compound; symmetry; theory; remark; average bond length from W to its 4 closest atoms [Å]
Mg3N4W; C2/m, #12; HSE06 hybrid DFT; -; 1.880
ReS9TeW4; Cm, #8; r2SCAN+D3(BJ); -; 2.405
CrInO8ScW; P3m1, #156; HSE06 hybrid DFT; doubtful: two programs disagree under PBEsol; 1.771